{"formula": "reaction Al(CH3CH(CH2)CH3)2(dmap)* → Al(CH3CH(CH2)CH3)(dmap)* + CH3CH(CH2)CH3* on Al/Cu-terminated η2-CuAl(001) (axes b < c < a)", "case": "dmap: 1-dimethylamino-2-propoxide", "xc": "optB88-vdW//rev-vdW-DF2", "remark": "the same calculation in rev-vdW-DF2 missed its lab check", "activation barrier from the adsorbed reactant [eV]": 0.26, "energy of the transition state relative to the gas-phase reactant [eV]": -2.24}
{"formula": "aqueous [Fe(C4H5NO4)(H2O)3]⁺", "case": "distorted octahedral, sextet, ligand bound by 1 amine N and 2 carboxyl O; ligand, in any protonation state: iminodiacetate", "xc": "B3LYP-D4/C-PCM with no outer waters", "bond length from Fe to the ligand's carboxyl O [Å]": 1.956, "bond length from Fe to the ligand's amine N [Å]": 2.175, "shortest bond length from Fe to water [Å]": 2.080, "longest bond length from Fe to water [Å]": 2.094}
{"formula": "Nb4N3", "sg": "I4/mmm", "case": "H trapped at a vacancy of N, the lowest of the inequivalent N sites, H next to 6 Nb, including the vacancy's formation, H taken from H2 gas, removed N referred to the pure element", "xc": "PBEsol on rescaled r2SCAN geometries", "remark": "not checked against measurements; a site further from the vacancy may bind it more", "solution energy (without zero-point energy) [eV]": 1.93, "solution energy (with zero-point energy from r2SCAN) [eV]": 1.98}
{"formula": "H-covered 3C-SiC(001)-2×1", "case": "reaction NH3(g) + H* → NH2* + H2(g) (exchange with a surface group; the two bonds swap partners) at a surface Si atom, 1.52 nm² cell", "xc": "transition-state theory on rev-vdW-DF2//r2SCAN+rVV10", "remark": "not checked against measurements", "log10 of the rate of crossing the barrier in s⁻¹ (from the gas at 1 Torr, per free site, 1100 °C)": -3.0, "log10 of the rate of crossing the barrier in s⁻¹ (from the gas at 1 Torr, per free site, 1350 °C)": -2.1, "log10 of the rate of crossing the barrier in s⁻¹ (from the gas at 1 Torr, per free site, 1600 °C)": -1.5}
{"formula": "pristine AlN(11-20)", "case": "reaction PH3(g) → PH2* + H* (dissociative adsorption; PH2 goes to the Al atom and H to the N atom) at two bonded surface atoms (bare Al and bare N), in-plane supercell area of 1.07 nm²", "xc": "rev-vdW-DF2//r2SCAN+rVV10", "remark": "not checked against measurements", "adsorption energy before reaction (negative if bound) [eV]": -0.97, "reaction energy (from the separated reactants to the product) [eV]": -1.24}
{"formula": "Co", "sg": "P6₃/mmc", "case": "(20-23) face, non-reconstructed, misoriented from (10-11), terraces capped by a narrowly spaced plane pair, energetically preferred edge termination at the PBEsol level, its lowest-coordination site being Co with 7 nearest neighbors", "xc": "DFT (PBEsol)", "remark": "not checked against measurements", "surface energy [J/m2]": 2.97, "measured": "Co (Fm-3m): mean surface energy 1.95 J/m² (solid at melting point)"}
{"formula": "single Ag interstitial in a-C:H with 36% H content", "case": "EF = Eg/2 above the VBM", "xc": "r2SCAN+rVV10 on r2SCAN geometries", "remark": "not checked against measurements; the glass is a bond-switching model; charge or spin leaves the guest in some cells; an electronic state is unsure", "most stable charge state [e]": 0.00}
{"formula": "amorphous SiO2 with 4.1 OH per nm²", "case": "reaction (O)2Zr(NMe2)2* + H2O → (O)2Zr(NMe2)(OH)* + HNMe2 (co-reactant's ligand exchange; following O-H* + Zr(NMe2)4 → O-Zr(NMe2)3* + HNMe2 and then O-H* + O-Zr(NMe2)3* → (O)2Zr(NMe2)2* + HNMe2; the grafted Zr is bonded to two O and one OH of the surface), 1.45 nm² cell", "xc": "HSE06-D3(BJ)//r2SCAN+rVV10", "remark": "r2SCAN+rVV10 missed its lab check on barriers; a barrierless path may exist; one patch of a glass that a learned potential made", "activation barrier (from the adsorbed state) [eV]": 0.38, "transition-state energy (relative to the separated reactants) [eV]": -0.38, "reverse barrier (from the adsorbed products) [eV]": 1.27, "overall barrier (largest rise from any state to a later one, desorption included) [eV]": 1.13}
{"formula": "diamond-cubic Ge", "sg": "Fd-3m", "case": "vacancy–C complex (v(Ge)–C(Ge)), at the measured lattice, charge -1, spin 1/2, about Cs symmetry, nucleus: Ge with 1 C at 1.99 Å and 3 Ge at 2.48 to 2.51 Å, 1.99 Å from the atom with the most spin, mean of 3 alike", "xc": "DD-PBE0 on HSE06 geometries", "remark": "sensitive to the k-mesh", "net spin on the atom (in its Voronoi cell) [electrons]": -0.002}
{"formula": "HfO2 on Si(001)", "case": "added O atom (bonded to 1 H at 0.99 Å and 1 Si at 1.64 Å with an angle of 115°; 0.8 Å into the amorphous HfO2 from the interface) at a Si dangling bond (backed by three Si) with added OH (charge 0; 0.5 Å into the amorphous HfO2 from the interface) in a stack", "xc": "PBEsol ΔSCF on HSE06 geometries", "remark": "atoms' shifts narrowly missed their lab check; one small model of the interface", "core-level O 1s binding-energy shift (relative to the mean line inside the amorphous HfO2 without the defect) [eV]": 0.62, "initial-state part of the O 1s shift (relative to the mean line inside the amorphous HfO2 without the defect) [eV]": 0.22, "final-state (screening) part of the O 1s shift (relative to the mean line inside the amorphous HfO2 without the defect) [eV]": 0.40}
{"formula": "HfZrO4", "sg": "Pc", "case": "N on O's site next to Sc on Hf's site, polar orthorhombic phase, Hf and Zr in alternate (001) planes, charge 0, on the O site with 2 Hf at 2.04 to 2.13 Å and 1 Zr at 2.17 Å", "xc": "DFT (r2SCAN)", "remark": "such values missed their lab check", "initial-state O 1s binding-energy shift from the perfect crystal (one atom 4.8 Å from the defect's centre) [eV]": 0.15}
{"formula": "an extra Tl atom in amorphous Al2O3", "case": "charge 0, mean over cells' lowest sites", "xc": "PBEsol on r2SCAN geometries", "remark": "not checked against measurements; a learned potential made the glass; charge or spin leaves the guest in some cells", "solution energy (against bulk Tl) [eV]": 2.50, "solution energy (against a free Tl atom) [eV]": 0.12}
{"formula": "amorphous oxide with a metal composition of In:Ga:Zn = 5:1:3", "case": "Ga atom (neighbours O at 1.80, 1.85, 1.87 and 1.89 Å; nearest metal Ga at 3.25 Å; 2.45 Å from the defect) at interstitial H (charge +1; as a hydroxyl; nearest metals In at 2.5 Å, Ga at 2.5 Å, Zn at 2.9 Å, In at 2.9 Å and In at 3.1 Å)", "xc": "LAK ΔSCF on r2SCAN geometries", "remark": "not checked against measurements; a learned potential made the glass; includes a lasting rearrangement of the glass; without the cell's charged background, about 0.2 eV higher per unit of positive charge", "core-level Ga 2p binding-energy shift (relative to its element's mean in the defect-free film) [eV]": 0.32}
{"formula": "amorphous InZnO_x (In/Zn = 5/1)", "case": "Zn atom (bonded to 5 O at 1.99 to 2.39 Å), defect-free, melt-quenched sample 4", "xc": "DFT (r2SCAN)", "remark": "such values missed their lab check; a learned potential made the glass; the sign means little, as η is near 1", "quadrupole coupling C_Q of ⁶⁷Zn [MHz]": 16.6, "field-gradient asymmetry η": 0.91}
{"formula": "ZrN", "sg": "Fm-3m", "case": "Bi on N's site", "xc": "optB86b-vdW on r2SCAN geometries", "remark": "not checked against measurements", "solution energy (against bulk Bi and N2) [eV]": 11.29}
{"formula": "dissociation of Rh(CH₂CHCH₂)(CO)₂* into Rh(CH₂CHCH₂)(CO)* and CO* on the Rh(111) surface precovered with CO at 7.9 nm⁻²", "case": "in-plane cell area 1.01 nm²", "xc": "rev-vdW-DF2", "Rh-O distance in the transition state (breaking bond) [Å]": 3.18, "magnitude of the transition state's imaginary frequency (rigid slab) [cm-1]": 38, "net Bader charge on the adsorbate in the transition state [e]": 0.13, "zero-point correction to the forward barrier [eV]": -0.05}